First-principles data

compound, space group, measured, method, result
nickel monoaluminide, "Pmmn, #59", "NiAl (B2, Pm-3m): density 5.9 g/cm³", GGA-PBEsol, "calculated density 5.833 g/cc; average nearest-neighbour interatomic distance 2.441 Å; unit cell dimension a 2.701 Å; b lattice parameter 3.586 Å; c 5.037 Å; ⟨dNN⟩ (Al site, 6-fold coordination) 2.467 Å"
InGa2AlSb2As2, Amm2, -, r²SCAN, calculated density 5.135 g/cc; average nearest-neighbour interatomic distance 2.554 Å; unit cell dimension a 4.261 Å; b lattice parameter 8.490 Å; c 12.06 Å; mean Sb–neighbor distance (4 nearest neighbors) 2.669 Å
Ti3TaC4, "Cmmm, #65", -, r²SCAN, "calculated density 7.439 g/cc; average nearest-neighbour interatomic distance 2.178 Å; unit cell dimension a 6.168 Å; b lattice parameter 8.728 Å; c 3.090 Å; ⟨dNN⟩ (Ta site, 6-fold coordination) 2.192 Å"
ordered AlAs0.2Sb0.8, "Imm2, #44", -, r²SCAN, "calculated density 4.127 g/cc; average nearest-neighbour interatomic distance 2.592 Å; unit cell dimension a 4.300 Å; b lattice parameter 21.50 Å; c 6.066 Å; ⟨dNN⟩ (Al site, 4-fold coordination) 2.633 Å"
MgCd2Ir9, Imm2, -, r²SCAN, calculated density 18.38 g/cc; average nearest-neighbour interatomic distance 2.696 Å; unit cell dimension a 8.282 Å; b lattice parameter 8.945 Å; c 4.828 Å; mean Mg–neighbor distance (12 nearest neighbors) 2.750 Å
Ni3Ge, "P63/mmc, #194", -, r²SCAN, "calculated density 9.360 g/cc; average nearest-neighbour interatomic distance 2.484 Å; unit cell dimension a 5.024 Å; c 4.038 Å; ⟨dNN⟩ (Ge site, 12-fold coordination) 2.500 Å"
La3YSc4Sb4, I4mm, -, r²SCAN, calculated density 5.795 g/cc; average nearest-neighbour interatomic distance 3.128 Å; unit cell dimension a 6.311 Å; c 16.87 Å; mean Y–neighbor distance (5 nearest neighbors) 3.282 Å; mean La–neighbor distance (5 nearest neighbors) 3.292 Å
Ca2AuN, R-3m, -, HSE, "calculated density 5.892 g/cc; average nearest-neighbour interatomic distance 2.613 Å; unit cell dimension a 3.637 Å; c 21.48 Å; ⟨dNN⟩ (Ca site, 3-fold coordination) 2.433 Å"
Mg3Rh2Ir, Cmmm, -, r²SCAN, "calculated density 8.832 g/cc; average nearest-neighbour interatomic distance 2.674 Å; unit cell dimension a 4.374 Å; b lattice parameter 13.12 Å; c 3.087 Å; ⟨dNN⟩ (Ir site, 8-fold coordination) 2.678 Å"
Al3ScB8, "P6/mmm, #191", -, r²SCAN, calculated density 3.349 g/cc; average nearest-neighbour interatomic distance 1.949 Å; unit cell dimension a 6.052 Å; c 3.320 Å; mean Sc–neighbor distance (12 nearest neighbors) 2.430 Å; mean Al–neighbor distance (12 nearest neighbors) 2.404 Å
AgLuFr2I2Br4, "I4/mmm, #139", -, r²SCAN, calculated density 5.651 g/cc; average nearest-neighbour interatomic distance 3.043 Å; unit cell dimension a 8.056 Å; c 11.79 Å; mean Br–neighbor distance (2 nearest neighbors) 2.848 Å; mean I–neighbor distance (2 nearest neighbors) 2.949 Å
InYO2S, "P4mm, #99", -, r²SCAN, "calculated density 5.007 g/cc; average nearest-neighbour interatomic distance 2.225 Å; unit cell dimension a 3.876 Å; c 5.913 Å; ⟨dNN⟩ (In site, 4-fold coordination) 2.147 Å"
SnMg7, "Fm-3m, #225", -, r²SCAN, "calculated density 2.652 g/cc; average nearest-neighbour interatomic distance 3.174 Å; unit cell dimension a 8.977 Å; ⟨dNN⟩ (Sn site, 12-fold coordination) 3.174 Å"
NiIrTiGe, "I-4m2, #119", -, r²SCAN, "calculated density 11.42 g/cc; average nearest-neighbour interatomic distance 2.655 Å; unit cell dimension a 3.837 Å; c 7.339 Å; ⟨dNN⟩ (Ni site, 12-fold coordination) 2.674 Å"
PtPd2Nb, "I4/mmm, #139", -, r²SCAN, calculated density 13.49 g/cc; average nearest-neighbour interatomic distance 2.751 Å; mean Pd–neighbor distance (12 nearest neighbors) 2.794 Å; mean Pt–neighbor distance (12 nearest neighbors) 2.794 Å
Cd2Zn2SeS2Te, "Cm, #8", -, HSE, calculated density 5.059 g/cc; average nearest-neighbour interatomic distance 2.469 Å; unit cell dimension a 15.45 Å; b lattice parameter 4.163 Å; c 7.230 Å; angle between the a and c axes of the conventional cell 117.9 °
K2Tl3InI6, C2, -, r²SCAN, calculated density 4.935 g/cc; average nearest-neighbour interatomic distance 3.519 Å; unit cell dimension a 8.634 Å; b lattice parameter 15.01 Å; c 8.634 Å; angle between the a and c axes of the conventional cell 109.4 °
Bi3Rh4Mn4Sb, "P-43m, #215", -, r²SCAN, calculated density 9.539 g/cc; average nearest-neighbour interatomic distance 2.670 Å; unit cell dimension a 6.216 Å; mean Sb–neighbor distance (4 nearest neighbors) 2.625 Å; mean Bi–neighbor distance (4 nearest neighbors) 2.715 Å
Cu2AgTa, "Fm-3m, #225", -, r²SCAN, "calculated density 12.13 g/cc; average nearest-neighbour interatomic distance 2.644 Å; unit cell dimension a 6.107 Å; ⟨dNN⟩ (Ag site, 12-fold coordination) 2.781 Å"
WSiGe, P3212, -, r²SCAN, "calculated density 11.11 g/cc; average nearest-neighbour interatomic distance 2.606 Å; unit cell dimension a 4.689 Å; c 6.700 Å; ⟨dNN⟩ (W site, 10-fold coordination) 2.670 Å"
MgHfAu4Zn2, P4/mmm, -, r²SCAN, "calculated density 13.62 g/cc; average nearest-neighbour interatomic distance 2.807 Å; unit cell dimension a 4.560 Å; c 6.575 Å; ⟨dNN⟩ (Au site, 8-fold coordination) 2.811 Å"
Cu3AsSeS3, R3m, -, r²SCAN, calculated density 4.824 g/cc; average nearest-neighbour interatomic distance 2.287 Å; unit cell dimension a 7.511 Å; c 9.316 Å; mean S–neighbor distance (4 nearest neighbors) 2.281 Å; mean Se–neighbor distance (4 nearest neighbors) 2.403 Å
Zn2Hg2CdS5, "R3m, #160", -, r²SCAN, "calculated density 5.765 g/cc; average nearest-neighbour interatomic distance 2.420 Å; unit cell dimension a 4.008 Å; c 49.98 Å; ⟨dNN⟩ (Cd site, 4-fold coordination) 2.513 Å"
PtSrBa, "I4mm, #107", -, r²SCAN, "calculated density 6.378 g/cc; average nearest-neighbour interatomic distance 3.225 Å; unit cell dimension a 3.838 Å; c 14.85 Å; ⟨dNN⟩ (Pt site, 8-fold coordination) 3.238 Å"
Ru2CuNi, P4mm, -, r²SCAN, "calculated density 10.88 g/cc; average nearest-neighbour interatomic distance 2.533 Å; unit cell dimension a 2.647 Å; c 7.061 Å; ⟨dNN⟩ (Cu site, 12-fold coordination) 2.590 Å"
Cd2C3, C2/m, -, r²SCAN, calculated density 5.772 g/cc; average nearest-neighbour interatomic distance 1.705 Å; unit cell dimension a 6.781 Å; b lattice parameter 3.960 Å; c 6.129 Å; angle between the a and c axes of the conventional cell 114.2 °
Ag2GeSeTe, "P21/m, #11", -, r²SCAN, calculated density 6.794 g/cc; average nearest-neighbour interatomic distance 2.636 Å; unit cell dimension a 7.107 Å; b lattice parameter 4.094 Å; c 8.437 Å; angle between the a and c axes of the conventional cell 99.75 °
BaSrNBr, "R-3m, #166", -, r²SCAN, "calculated density 4.936 g/cc; average nearest-neighbour interatomic distance 2.863 Å; unit cell dimension a 4.027 Å; c 45.84 Å; ⟨dNN⟩ (Ba site, 3-fold coordination) 2.763 Å"
Ga4Ta4Sc3Hf, "I4mm, #107", -, r²SCAN, calculated density 9.497 g/cc; average nearest-neighbour interatomic distance 2.804 Å; unit cell dimension a 5.555 Å; c 14.91 Å; mean Sc–neighbor distance (9 nearest neighbors) 3.015 Å; mean Hf–neighbor distance (9 nearest neighbors) 2.988 Å
GaInCs2H4, "Amm2, #38", -, r²SCAN, "calculated density 3.840 g/cc; average nearest-neighbour interatomic distance 2.063 Å; unit cell dimension a 4.943 Å; b lattice parameter 6.123 Å; c 12.98 Å; ⟨dNN⟩ (Cs site, 6-fold coordination) 3.071 Å"
Ta4CP, C2/m, -, r²SCAN, calculated density 13.69 g/cc; average nearest-neighbour interatomic distance 2.268 Å; unit cell dimension a 11.46 Å; b lattice parameter 3.247 Å; c 5.720 Å; angle between the a and c axes of the conventional cell 119.1 °
AuPdCaP2, "I-4m2, #119", -, r²SCAN, "calculated density 7.591 g/cc; average nearest-neighbour interatomic distance 2.519 Å; unit cell dimension a 4.218 Å; c 9.967 Å; ⟨dNN⟩ (Au site, 4-fold coordination) 2.533 Å"